DFT-LDA gives the (110) surface of ScPdZnAl (F-43m) (9.0 Å film) a density of states within about 0.2 eV of the Fermi level of 0.622 states/eV per atom.

optB88-vdW gives an orthorhombic HfTi2CN2(010) slab (Imm2) (4.3 Å thick layer) a work function of 3.00 eV.